Formula, Space group, System, Functional, Density of states within about 0.2 eV of the Fermi energy [states/eV per atom], Fermi velocity averaged over the Fermi surface [10⁵ m/s]
trigonal MoRe, "P3m1, trigonal", at 4 GPa, TPSS, 1.107, 3.762